- As1 Ga6 N5 in Cm, #8, neutral gallium vacancy (site 2 of 6), 24-atom cell, from the pure elements: PBEsol (remark: doubtful: a label or description may not fit the structure that was computed) formation energy 1.78 eV
- Ir2 Pt1 Zr1 in P4/mmm, #123, neutral iridium vacancy, 32-atom cell: r2SCAN density of states within about 0.4 eV of the Fermi level 0.546 states/eV per atom
- C2 V3 in R-3c, #167: PET-OMat-S (machine-learned potential) formation energy -0.53 eV/atom
- Br4 Li2 Mn1 in Cmmm, #65, platinum atom occupying a lithium lattice site, 1 in 8: r²SCAN+rVV10 net spin moment of the cell 21 μB, largest spin moment on one atom 4.601 μB
- La1 Ni2 Sc1 Sn2 in P-3m1, #164: LDA density of states within about 0.4 eV of the Fermi level 0.643 states/eV per atom
- Cu1 Ge4 La2 Pt1 in Amm2, #38: r2SCAN formation energy -0.84 eV/atom
- Ga1 Mg1 in Cmcm, #63, (010) facet, 9.8 Å film: TM (remark: doubtful) density of states within about 0.2 eV of the Fermi level 0.393 states/eV per atom
- Cd2 Se1 Te7 Zn6 in Pmm2, #25: HSE06 median energy of the optical transitions 5.310 eV
- Ag2 Ca1 Se4 Te1 in Imma, #74, neutral tellurium-on-calcium antisite defect, 32-atom cell: LDA density of states within about 0.4 eV of the Fermi level 0.289 states/eV per atom
- Sn5Ge6Si5 in P1, As substituting for Ge (site 5 of 6), 1 in 12: r²SCAN+SOC (remark: doubtful: it includes the strain energy of another functional's geometry) substitution energy 0.32 eV
- Al1 Au1 S2 in P2/c, #13, neutral aluminum-on-gold antisite defect, 32-atom cell: TM computed widest gap near the Fermi level 0.266 eV, computed gap between filled and empty levels 0.000 eV
- Bi2 Rh1 Ti4 in C2/c, #15, neutral bismuth-on-rhodium antisite defect, 28-atom cell: r2SCAN density of states within about 0.4 eV of the Fermi level 1.005 states/eV per atom
- Al3 Mg1 Zr12 in P4/mmm, #123: r2SCAN lattice constant a 4.403 Å, lattice constant c 17.59 Å
- Mg3 O8 Si2 Zn1 in R-3m, #166, nitrogen atom occupying an oxygen lattice site (3-fold site), 1 in 16: r²SCANh computed widest gap near the Fermi level 2.506 eV, computed gap between filled and empty levels 1.575 eV, net spin moment of the cell 1 μB, largest spin moment on one atom 0.573 μB
- Se1 Ta1 Te1 in P3m1, #156, atomically thin sheet, 4 layers: HISS computed band gap 0.00 eV
- ScHfZr2Ti4 in Amm2: MACE-MPA-0 (machine-learned potential) transverse speed of sound in a polycrystal 2.476 km/s, elastic Debye temperature 304.8 K